scalar-relativistic r2SCAN predicts that an isolated neutral Li–Al atom pair (lowest-lying state found, taken as positive with the positive pole at Al) has an electric dipole moment μ(r = 0.05 Å) of -0.46 D, an electric dipole moment μ(r = 0.07 Å) of -0.85 D, an electric dipole moment μ(r = 0.1 Å) of -1.40 D, an electric dipole moment μ(r = 0.125 Å) of -1.73 D, an electric dipole moment μ(r = 0.15 Å) of -1.95 D and an electric dipole moment μ(r = 0.2 Å) of -2.10 D.

PBE0-D3(BJ) gives gaseous TaF4(OtBu) an electric dipole moment of 4.73 D, a HOMO level of -9.62 eV, a theoretical energy difference between the LUMO and the HOMO of 8.15 eV, an E_ZPVE of 353.7 kJ mol⁻¹, a S°(298 K) of 482 J/(mol K) and a harmonic wavenumber of the strongest infrared band of 1056 cm^-1.